Er4Te4O26S4 in P-1, no. 2; DFT (r2SCAN); hole effective mass at 2° from the normal to the ab plane: 4.2 mₑ; hole effective mass at 4° from the a axis: 7.1 mₑ; hole effective mass at 4° from the normal to the ac plane: 16 mₑ